Computed values

Within rev-vdW-DF2, the reaction Ti(cyclo[CCHCHCHCH])(Cp)* → Ti(Cp)* + cyclo[CCHCHCHCH]* on Si-terminated C54-TiSi2(111) is found to have a length of the breaking Ti-C bond in the transition state of 2.88 angstrom, a magnitude of the imaginary frequency at the transition state in the rigid-slab approximation of 91 cm-1, a net atomic Bader charges summed over the adsorbate in the transition state of -0.22 e and a ZPE correction to E<sub>a</sub>,fwd of -0.06 eV.
The recoil ejection of SiCl3 from the surface of HCl/Si(100) at a coverage of 6.8 HCl per nm² (starting from the clean p(2×2) buckled-dimer surface) (kick along the outward normal to the group SiCl3 as a whole, which has 1 Si-Si bond to the surface and whose Si lies 1.03 Å below the highest atom, 1.18 nm² cell at 0 K) was studied in r2SCAN (remark: this method missed its lab check on differences between elements' cohesive energies), where its unrelaxed removal energy of neutral SiCl<sub>3</sub> (all atoms fixed) equals 2.89 eV.
the gas-phase reaction GeMe3(NiPr2) → GeHMe3 + iPrN=CMe2 was studied in transition-state theory on CCSD(T)//PBE0-D3(BJ) (remark: not checked against measurements), where its log10(k∞/s⁻¹) at 200 °C equals -20.0, its log10(k∞/s⁻¹) at 300 °C equals -14.2 and its log10(k∞/s⁻¹) at 400 °C equals -10.1.
Within scalar-relativistic r2SCAN, the isolated neutral V–Br diatomic system (lowest electronic state found, spin-unrestricted) is found to have a net number of unpaired electrons at 1.2 Å of 6, a net number of unpaired electrons at 1.6 Å of 4, a net number of unpaired electrons at 1.8 Å of 4 and a net number of unpaired electrons at 2 Å of 4.
gaseous SiH3(iBu) (name: isobutylsilane) was studied in r2SCAN-D4//ωB97X-D3(BJ) (remark: not checked against measurements), where its vertical IP equals 10.13 eV and its ionization energy (adiabatic) equals 9.24 eV.
F on O's site in monoclinic HfO2 (P21/c) (threefold O site, charge -1, no free-carrier scattering, 1e20 defects/cm³, axes a < b < c) was studied in HSE06 (partly with r2SCAN force constants) + T-matrix and Boltzmann transport (remark: the same calculation in r2SCAN missed its lab check on dopants that give free carriers; the defect's scattering is probably a little low; the change in the bonds probably reaches beyond the atoms calculated; the host's anharmonic force constants fit less well than usual), where its lattice thermal conductivity κ<sub>lat</sub> in the [100] direction at 300 K equals 11.9 W/(m·K), its lattice thermal conductivity along the b axis at 300 K equals 12.6 W/(m·K) and its phonon thermal conductivity normal to the (001) plane at 300 K equals 10.2 W/(m·K).
Within binary-encounter-Bethe (BEB) theory on Hartree-Fock orbitals with an ωB97M-V threshold, gaseous Y(OH)3 (name: trihydroxoyttrium) (remark: not checked against measurements; Hartree-Fock's electronic state may differ from DFT's) is found to have a peak total electron-impact ionisation cross-section of 9.85 Å² and an electron kinetic energy at the ionisation cross-section peak (E<sub>peak</sub>) of 90 eV.
Within r2SCAN + T-matrix and Boltzmann transport, H substituting for N in cubic boron nitride (charge -2, H relaxed off the site, like an interstitial beside a vacancy, no free-carrier scattering, 1e20 defects/cm³) (remark: this method missed its lab check on dopants that give free carriers; the defect's scattering is probably a little low) is found to have a mode-averaged phonon-defect scattering rate at 3 THz with only the interatomic force constants (IFCs) perturbed of 0.50 ns⁻¹, a mode-averaged phonon-defect scattering rate at 4 THz with only the interatomic force constants (IFCs) perturbed of 1.9 ns⁻¹, a mode-averaged phonon-defect scattering rate at 6 THz with only the interatomic force constants (IFCs) perturbed of 120 ns⁻¹, a mode-averaged phonon-defect scattering rate at 8 THz with only the interatomic force constants (IFCs) perturbed of 45 ns⁻¹, a mode-averaged phonon-defect scattering rate at 12 THz with only the interatomic force constants (IFCs) perturbed of 160 ns⁻¹ and a mode-averaged phonon-defect scattering rate at 16 THz with only the interatomic force constants (IFCs) perturbed of 150 ns⁻¹.
the bcc Mo(110) / about 7 Å of melt-quenched MoO2 / bcc W(110) junction (the lowest in energy of 3 small samples, listed from the bottom up, strained by up to 0.3%, close-packed rows parallel) was studied in RPBE (remark: the same calculation in r2SCAN missed its lab check; a learned potential made the glass; the film has reacted with the leads), where its rigid W<sub>sep</sub> at the weakest rigid cut equals 1.52 J/m², its relaxed separation work at the cut weakest under rigid separation equals 0.24 J/m², its unrelaxed work of separation of the lower Mo/MoO<sub>2</sub> interface equals 5.41 J/m² and its rigid-cut work of separation, MoO<sub>2</sub>/upper W equals 8.19 J/m².
Al substituting for Pb in tetragonal lead titanate was studied in r2SCAN, where its number of unpaired electrons (q = +1) equals 0.0 and its number of unpaired electrons (q = 0) equals 1.
Within B3LYP-D4/C-PCM, the second transition state in the aqueous cleavage of the Si-Si bond of SiH2-SiH2 in the ring SiH2(SiH2)3 (a cluster model of amorphous silicon) by OH⁻ (3 further explicit waters, etchant at 1 mol/L, direct path with no adduct; at this point: H transfer) is found to have a Si(central)–Si(leaving) bond length of 3.915 angstrom and an absolute value of the imaginary frequency of 1116 cm-1.
Within RPBE on rescaled r2SCAN geometries, a freestanding (101) thin film (t = 0.59 nm) of tungsten disilicide (I4/mmm) (6 atomic layers, both faces Si-terminated and cut 0.99 Å above the next W layer, 300 K, current along [1-1-1]) (remark: not checked against measurements) is found to have a conductance per unit width in the ballistic limit of 5.69 G₀/nm, a ballistic conductance normalised to cross-sectional area of 0.735 ×10¹⁵ S/m², a ballistic conductance per unit area relative to bulk of 4.61 and a conductivity ratio σ/σ<sub>bulk</sub> assuming equal, constant relaxation times of 2.19.
3R-stacked bilayer MoS<sub>2</sub> (AbA BcB) (at -2% biaxial strain, sites lettered from the bottom, anions in capitals) was studied in optB86b-vdW (remark: not checked against measurements), where its VBM relative to the vacuum level above equals -5.869 eV and its CB edge position vs. top vacuum level equals -4.442 eV.
Within scalar-relativistic r2SCAN, the isolated neutral Ca–Nb diatomic system (lowest electronic state found) is found to have a HOMO eigenvalue at an interatomic distance of 0.6 Å of -4.88 eV, a HOMO eigenvalue at an interatomic distance of 0.7 Å of -4.48 eV, a HOMO eigenvalue at an interatomic distance of 0.8 Å of -5.11 eV, a HOMO eigenvalue at an interatomic distance of 0.9 Å of -4.42 eV, a HOMO eigenvalue at an interatomic distance of 1 Å of -4.43 eV and a HOMO eigenvalue at an interatomic distance of 1.1 Å of -4.39 eV.
One Xe atom in a-C:H network whose H atomic fraction is 36% (represented by C<sub>96</sub>H<sub>54</sub>) (at one cell's bottleneck, in a ring of 24 C atoms, centred 1.79 Å from the nearest atom of the undisturbed glass, closest contact Xe to H 2.27 Å) was studied in r2SCAN+rVV10 (remark: not checked against measurements; the glass is a bond-switching model), where its E<sub>a</sub> for permeation (highest transition state on the easiest route through the glass vs. the free gas) equals 3.36 eV, its bottleneck energy of the easiest diffusion path through the glass, relative to the most stable site equals 3.58 eV and its ZPE-corrected minus uncorrected permeation barrier equals 0.02 eV.
Within RPBE, pseudomorphic Os on Ni(100) (remark: the same calculation in r2SCAN+rVV10 missed its lab check on wetting; the program warned about an electronic state) is found to have a differential formation energy per atom of monolayer 1, unstrained bulk metal reference (wetting if negative) of 0.88 eV, a ΔE per atom for adding monolayer 2 from unstrained bulk metal of 0.93 eV, a surface energy change Δγ at 1 ML, with the film metal referenced to its bulk of 2.24 J/m², a cohesive energy per atom of the first monolayer on the substrate, including film–substrate bonding, vs. free atoms (positive = bound) of 6.71 eV and an energy per film atom to move the first monolayer from on top of the substrate to just below its top layer of -0.26 eV.
The coherent twin boundary on (111) in ZnS (F-43m) (a rotation twin, repeated every 34 Å) was studied in TASK on r2SCAN geometries (remark: not checked against measurements; a shift away from the gap comes only from the repetition), where its computed band gap reduction equals -0.008 eV, its valence band edge shift with respect to the perfect crystal equals 0.002 eV and its CBM shift relative to the perfect crystal equals 0.010 eV.
Within r2SCAN on r2SCAN+rVV10 geometries, a C atom (in C2H5; bonded to 2 H and C, and to 2 Rh of the surface) of reacted ZnEt2 (split into C2H5Zn (on Rh) and C2H5 (on Rh)) on clean Rh(111) (coverage 1.01 per nm²) (remark: other products may be lower) is found to have a Q<sub>Bader</sub> of C (ground state) of -0.18 e, a C Bader charge (core-hole state, incl. hole charge) of -1.04 e and an extra electrons in the adsorbate's Bader volumes with the core hole relative to the ground state (overestimate of charge transfer) of 0.79.
B on Si's site next to O on C's site in 4H-SiC (P63mc) (4H polytype, charge +1, on the Si site with 4 C at 1.88 to 1.89 Å and the C site with 4 Si at 1.88 to 1.90 Å) was studied in r2SCAN (remark: such values missed their lab check), where its initial-state E<sub>B</sub>(defective) − E<sub>B</sub>(pristine) for C 1s, averaged over 3 atoms 2.2 Å from the defect center equals 0.51 eV, its initial-state E<sub>B</sub>(defective) − E<sub>B</sub>(pristine) for Si 2p, averaged over 3 atoms 2.5 Å from the defect center equals 1.29 eV, its initial-state E<sub>B</sub>(defective) − E<sub>B</sub>(pristine) for C 1s, averaged over 4 atoms 3.2 Å from the defect center equals 0.58 eV, its initial-state E<sub>B</sub>(defective) − E<sub>B</sub>(pristine) for C 1s, averaged over 2 atoms 3.7 Å from the defect center equals 0.49 eV, its initial-state E<sub>B</sub>(defective) − E<sub>B</sub>(pristine) for Si 2p, averaged over 3 atoms 3.8 Å from the defect center equals 0.33 eV and its initial-state E<sub>B</sub>(defective) − E<sub>B</sub>(pristine) for C 1s, averaged over 2 atoms 4.0 Å from the defect center equals 0.44 eV.
Within RPBE on rescaled r2SCAN geometries, a freestanding (111) thin film (t = 0.69 nm) of aluminum (Fm-3m) (3 atomic layers, with 7.3 F atoms/nm² adsorbed in an ordered layer on the top face, 300 K, current along [1-21]) (remark: not checked against measurements; partly reconstructed from the ideal cut) is found to have a conductance per unit width in the ballistic limit of 13.7 G₀/nm, a ballistic conductance normalised to cross-sectional area of 1.51 ×10¹⁵ S/m², a ballistic conductance per unit area relative to bulk of 1.02, a conductivity ratio σ/σ<sub>bulk</sub> assuming equal, constant relaxation times of 0.894 and a ballistic conductance normalized to the clean-film value in the same crystallographic direction of 1.26.
Within r2SCAN-D4//ωB97X-D3(BJ), the gas-phase dissociation AlMe2(OH) → AlMe2 + OH (remark: not checked against measurements) is found to have a ΔE<sub>diss</sub>(0 K) of 5.42 eV.
a two-dimensional GeS monolayer with the SnS-type lattice (at -2% biaxial strain, relaxed from a polar start) was studied in r2SCAN+rVV10 (remark: not checked against measurements), where its VBM at Γ relative to the vacuum level above equals -5.258 eV and its vacuum-aligned CBM at the Gamma point (top-side vacuum reference) equals -3.496 eV.
Within r2SCAN-D4//ωB97X-D3(BJ), the product complex of the gas-phase abstraction Pt(acac)2 + OH → Pt(CH3C(O)CHC(CH2)O)(acac) + H2O (doublet; acac: acetylacetonate) (remark: not checked against measurements) is found to have a ΔH_298 with respect to the isolated reactants of -135.1 kJ mol⁻¹.
Within r2SCAN + T-matrix and Boltzmann transport, Sn substituting for Si in beta-silicon nitride (P6<sub>3</sub>/m) (charge -2, Sn relaxed off the site, like an interstitial beside a vacancy, no free-carrier scattering, 1e20 defects/cm³) (remark: this method missed its lab check on dopants that give free carriers; the defect's scattering is probably a little low; this method makes the pure crystal's conductivity far too high) is found to have an average rate of phonon scattering by defects at 2 THz of 4.1 ns⁻¹, an average rate of phonon scattering by defects at 3 THz of 230 ns⁻¹, an average rate of phonon scattering by defects at 4 THz of 78 ns⁻¹, an average rate of phonon scattering by defects at 6 THz of 140 ns⁻¹, an average rate of phonon scattering by defects at 8 THz of 190 ns⁻¹ and an average rate of phonon scattering by defects at 12 THz of 160 ns⁻¹.
Within r2SCAN+rVV10, the reaction O-H* + Ru(tmm)(CO)3 → O-Ru(CO)3(tmm·H)* (Ru(tmm)(CO)3 = tricarbonyl(trimethylenemethane)ruthenium) at a full inhibitor layer of butanethiol (bound by BuSH + OH* → C4H9S* + H2O; 3.0 per nm²) on hydroxylated monoclinic ZrO<sub>2</sub> (-111) surface with a bridging OH density of 4.5 nm⁻² (1.33 nm² cell) is found to have a net Bader charge of the reacting O atom at the TS of -1.26 e, a net Bader charge of the reacting H atom at the TS of 0.26 e, a net Bader charge of the reacting Ru atom at the TS of 0.97 e and a net Bader charge of the reacting C atom at the TS of -0.25 e.
The reaction Mn(PMe3)2* + 2 Cl* → Mn vacancy + MnCl2(PMe3)2(g) at a top Mn atom (originally bonded to 5 Cl) on MnCl<sub>2</sub> (10-14) (1.58 nm² cell) was studied in HSE06-D3(BJ)//r2SCAN+rVV10 (remark: not checked against measurements; a state may be metastable), where its E<sub>des</sub>(etch product) equals 2.80 eV.
Within HISS, Hf substituting for Al in sapphire (alumina) (net spin 0 μB at charge -1 and 1 μB at charge -2) (remark: such values missed their lab check) is found to have a full width at half maximum of the emission band at 0 K for hole capture at charge -2 of 0.71 eV.
Within r2SCAN+rVV10, a surface W atom (bonded to H and 10 W; level with the adsorbate-free surface's top heavy atom; one of 2 alike) beside reacted Ti(NMe2)4 (split into C8H23N4Ti (on W) and H (on W)) on clean W(110) (coverage 0.88 per nm²) (remark: other products may be lower) is found to have a tungsten–hydrogen bond length of 2.05 angstrom, a shortest W–W bond of 2.67 angstrom and a W-W bond length (max) of 3.17 angstrom.
Within LAK ΔSCF on r2SCAN geometries, an In atom (neighbours O at 2.11, 2.17, 2.20, 2.25 and 2.30 Å; H at 1.92 Å; nearest metal Ga at 3.11 Å; 1.92 Å from the defect) at an O vacancy holding one H (charge +1; as H on metal; the missing O was bonded to 3 In and 1 Ga; nearest metals In at 2.2 Å, Ga at 2.3 Å, In at 2.3 Å, In at 2.7 Å and Ga at 3.6 Å) in amorphous InGaZnO<sub>4</sub> (a-InGaZnO<sub>4</sub>) (remark: not checked against measurements; a learned potential made the glass; without the cell's charged background, about 0.2 eV higher per unit of positive charge) is found to have an In 3d BE shift vs. mean In BE of the defect-free film of -0.03 eV.
Within r2SCAN, H interstitial in amorphous In-Ga-Zn-O (In:Ga:Zn = 1:3:2) (charge -1, with H bonded to Ga at 1.65 Å, Zn at 2.05 Å, and 2.65 Å from the nearest O) (remark: a learned potential made the glass; this method's wavenumbers just missed their lab check) is found to have a highest H vibrational frequency in the harmonic approximation of 1551 cm-1 and a q<sub>Bader</sub>(H) of -0.48 e.
Within LAK on r2SCAN geometries, a Ga atom (bonded to 4 O at 1.80 to 1.88 Å) in amorphous multicomponent oxide with In, Ga and Zn cations in a mole ratio of 1:1:2 (defect-free, quenched sample 4) (remark: such values missed their lab check; a learned potential made the glass) is found to have a ⁷¹Ga NMR quadrupolar coupling parameter C_Q of -13.7 MHz.
An O atom (bonded to 2 In and 1 Ga; 2.83 Å from the defect) at an O vacancy holding one H (charge +1; as H on metal; the missing O was bonded to 3 In and 1 Zn; nearest metals In at 1.9 Å, In at 2.5 Å, Zn at 2.6 Å, In at 2.7 Å and In at 3.3 Å) in amorphous multicomponent oxide with In, Ga and Zn cations in a mole ratio of 2:1:1 was studied in r2SCAN (remark: such values missed their lab check; a learned potential made the glass; includes a lasting rearrangement of the glass), where its C_Q (e²qQ/h) of ¹⁷O equals 3.77 MHz and its quadrupole asymmetry parameter η equals 0.39.